First-principles data

Task: estimate the rev-vdW-DF2 result for Si-terminated C49-TiSi2(021) with subsurface interstitial O (axes a < c < b, 1.2 O atoms/nm², most stable site 2.37 to 4.73 Å deep) (remark: the real surface would probably be partly covered by its own adatoms).
Answer: lowest of the three vibrational frequencies of O (host atoms fixed) 319 1/cm, frequency ν of the second stiffest of the three localized O modes with the host held fixed 488 1/cm and vibrational wavenumber of O in the frozen host (highest of its three modes) 600 1/cm

Q: What does rev-vdW-DF2 give for interstitial O in the subsurface of Al/Ru-terminated RuAl(110) (O coverage 5.3 atoms/nm² (4 per cell), most weakly bound atom at its most stable site 2.15–4.3 Å below the surface, the rest staying adsorbed)?
A: The lowest of the three vibrational frequencies of O (host atoms fixed) is 365 1/cm, the frequency ν of the second stiffest of the three localized O modes with the host held fixed is 447 1/cm and the vibrational wavenumber of O in the frozen host (highest of its three modes) is 598 1/cm.

Task: estimate the rev-vdW-DF2 result for subsurface interstitial O under the Ti(0001) surface (1.9 O atoms/nm², most stable site up to 2.15 Å deep) (remark: magnetic, but relaxed without spin).
Answer: lowest of the three vibrational frequencies of O (host atoms fixed) 486 1/cm, frequency ν of the second stiffest of the three localized O modes with the host held fixed 494 1/cm and vibrational wavenumber of O in the frozen host (highest of its three modes) 498 1/cm

Q: What does rev-vdW-DF2 give for the activated complex for oxygen diffusion into the scandium-terminated (010) face of ScSi (axes c < a < b, the most weakly bound atom of an adsorbed layer of 10.3 O atoms/nm² (6 per cell), with the others left on the surface, between its most stable site up to 2.15 Å deep and that 2.15 to 4.3 Å deep) (remark: the saddle leads to a state with a displaced host atom)?
A: The lower of the two O vibrational frequencies perpendicular to the path (host atoms fixed) is 434 1/cm and the higher of the two O vibrational frequencies perpendicular to the path (host atoms fixed) is 621 1/cm.